We ran HSE06+BSE on H2CdF4 (space group #12) (P = 7.5 GPa) and found that its ground-state direct-exciton binding energy is 1.150 eV and its index of refraction at 589 nm (excitons included) is 1.552.

We ran HSE06 hybrid DFT on antiperovskite Sc3InN (ε_[001] = +1.5%, uniaxial) and found that its calculated Eg is 0.00 eV.

We ran r2SCAN meta-GGA on Li4MnPd5 (space group P4/mmm) (remark: not the ground state) and found that its mass density is 7.612 g cm⁻³, its mean distance to the closest neighbouring atom is 2.579 Å, its a-axis length is 2.992 Å, its unit-cell parameter c is 14.98 Å and its average distance from the Li site to its first coordination shell is 2.732 Å.

When Fe11Si (space group Cmmm) (spins ferromagnetic) is calculated with r2SCAN meta-GGA (remark: doubtful), the atomic volume is 11.7 Å³/atom.